ZrSi2 on ZnTe(001)
functional: DFT-r2SCAN
interfacial energy γ: 0.23 J m-2

Si(111) with a CrSi overlayer, with Mg segregation
functional: DFT-r2SCAN
interfacial energy γ: 0.89 J m-2

β-Ga2O3(-201) with an In overlayer
functional: DFT-r2SCAN
interfacial energy γ: 0.74 J m-2

Si(100) with an Y5Si3 overlayer, with Te segregation
functional: DFT-r2SCAN
interfacial energy γ: -0.03 J m-2

LaSi2 on ZnSe(110)
functional: DFT-r2SCAN
interfacial energy γ: -0.29 J m-2

4H-SiC(0001) with a SrGe overlayer
functional: DFT-r2SCAN
interfacial energy γ: 1.95 J m-2

InGaAs2(110) with a HfW2 overlayer
functional: DFT-r2SCAN
interfacial energy γ: 0.63 J m-2

GaAs(100) with a Na overlayer
functional: DFT-r2SCAN
interfacial energy γ: -0.54 J m-2

H-terminated diamond(100) with a Ta2Ni overlayer
functional: DFT-r2SCAN
interfacial energy γ: 3.00 J m-2

Ni2Si on ZnS(001)
functional: DFT-r2SCAN
interfacial energy γ: 1.47 J m-2

Ti4P3 on 3C-SiC(001)
functional: DFT-r2SCAN
interfacial energy γ: 2.45 J m-2

BP(001) with a VPd3 overlayer
functional: DFT-r2SCAN
interfacial energy γ: 0.54 J m-2

diamond(100) with a Zr2Pd overlayer
functional: DFT-r2SCAN
interfacial energy γ: 2.45 J m-2

Rh3Se8 on Ge(111)
functional: DFT-r2SCAN
interfacial energy γ: 0.33 J m-2

6H-SiC(0001) with a Ca5Sb3 overlayer
functional: DFT-r2SCAN
interfacial energy γ: 1.88 J m-2

LaPt2 on SiGe(110)
functional: DFT-r2SCAN
interfacial energy γ: 0.06 J m-2

GaN(0001) with a Mg2Y overlayer
functional: DFT-r2SCAN
interfacial energy γ: -0.70 J m-2

AlGaSb2(110) with a TiGa3 overlayer
functional: DFT-r2SCAN
interfacial energy γ: 1.06 J m-2

Y3Si5 on c-BN(110)
functional: DFT-r2SCAN
interfacial energy γ: 1.85 J m-2

Cd2SeTe(110) with a Bi overlayer
functional: DFT-r2SCAN
interfacial energy γ: 0.43 J m-2

Ge(100) with an Er3Si5 overlayer
functional: DFT-r2SCAN
interfacial energy γ: 0.11 J m-2

CoAl on AlGaN2(0001)
functional: DFT-r2SCAN
interfacial energy γ: 2.27 J m-2

Cu2Sb on Ge(001)
functional: DFT-r2SCAN
interfacial energy γ: 0.56 J m-2

Si(111) with a ScSi overlayer, with Er segregation
functional: DFT-r2SCAN
interfacial energy γ: 0.34 J m-2